Computed values

PBEsol+DMFT gives La$_2$Ru$_2$GeSi [P4mm, no. 99] (pressurized to 8 GPa) a largest lasting moment of a d shell in the paramagnet of 0.073 μB, a largest instantaneous moment of a d shell of 1.457 μB and a mass enhancement of the quasiparticles of 1.049. PBEsol+DMFT gives CsNaMoCl$_6$ [P312, no. 149] (biaxially strained by -2.4% in the (0001) plane) a largest lasting moment of a d shell in the paramagnet of 1.864 μB and a largest instantaneous moment of a d shell of 2.257 μB. PBEsol+DMFT gives FeIn [Cmmm, no. 65] a largest lasting moment of a d shell in the paramagnet of 2.007 μB and a largest instantaneous moment of a d shell of 2.433 μB. PBEsol+DMFT predicts that HfVNi$_2$Ge$_4$ [P4mm, no. 99] has a largest lasting moment of a d shell in the paramagnet of 0.504 μB, a largest instantaneous moment of a d shell of 1.980 μB and a mass enhancement of the quasiparticles of 1.365. PBEsol+DMFT predicts that Hf$_2$TiSe$_4$Te$_2$ [P3m1, no. 156] has a largest lasting moment of a d shell in the paramagnet of 0.095 μB, a largest instantaneous moment of a d shell of 1.497 μB and a mass enhancement of the quasiparticles of 1.095. PBEsol+DMFT predicts that VRh$_3$ [Pm$\bar{3}$m, no. 221] (under uniaxial strain of -1.5% in the [111] direction) has a largest lasting moment of a d shell in the paramagnet of 0.127 μB, a largest instantaneous moment of a d shell of 1.853 μB and a mass enhancement of the quasiparticles of 1.198. PBEsol+DMFT predicts that WRu$_3$Co$_2$ [P$\bar{6}$m2, no. 187] has a largest lasting moment of a d shell in the paramagnet of 0.666 μB, a largest instantaneous moment of a d shell of 1.639 μB and a mass enhancement of the quasiparticles of 1.719. PBEsol+DMFT predicts that VNb$_2$C$_2$ [R$\bar{3}$m, no. 166] has a largest lasting moment of a d shell in the paramagnet of 0.065 μB, a largest instantaneous moment of a d shell of 1.751 μB and a mass enhancement of the quasiparticles of 1.120. PBEsol+DMFT predicts that RuW$_3$CN$_3$ [P$\bar{6}$m2, no. 187] has a largest lasting moment of a d shell in the paramagnet of 0.247 μB, a largest instantaneous moment of a d shell of 1.647 μB and a mass enhancement of the quasiparticles of 1.133. PBEsol+DMFT predicts that D022 NbAl$_3$ (biaxially strained by -0.8% in the (110) plane) has a largest lasting moment of a d shell in the paramagnet of 0.028 μB, a largest instantaneous moment of a d shell of 1.697 μB and a mass enhancement of the quasiparticles of 1.083. PBEsol+DMFT predicts that RhNbO$_4$ [I4$_1$md, no. 109] has a largest lasting moment of a d shell in the paramagnet of 0.030 μB and a largest instantaneous moment of a d shell of 1.344 μB. PBEsol+DMFT gives Ta$_2$MoVC$_4$ [Pmm2, no. 25] a largest lasting moment of a d shell in the paramagnet of 0.313 μB, a largest instantaneous moment of a d shell of 1.763 μB and a mass enhancement of the quasiparticles of 1.123.